crystal	theory	result
ZnCdSe (Zn content 87.5%)/HgZnSe (Hg content 12.5%) (substrate: Zn₀.₈₇₅Cd₀.₁₂₅Se(001))	HSE06 + SOC	conduction band lineup (Hg₀.₁₂₅Zn₀.₈₇₅Se measured from Zn₀.₈₇₅Cd₀.₁₂₅Se) -0.180 eV; valence band lineup (Zn₀.₈₇₅Cd₀.₁₂₅Se measured from Hg₀.₁₂₅Zn₀.₈₇₅Se) -0.108 eV; calculated Eg(Zn₀.₈₇₅Cd₀.₁₂₅Se) 2.14 eV; calculated Eg(Hg₀.₁₂₅Zn₀.₈₇₅Se) 1.85 eV
rhombohedral Bi₂Te₂Se (0001)/hexagonal WSe₂ (0001) interface	r2SCAN+rVV10 with HSE06 band edges	valence band lineup (Bi₂Te₂Se measured from WSe₂) -0.302 eV; conduction band lineup (Bi₂Te₂Se measured from WSe₂) -1.42 eV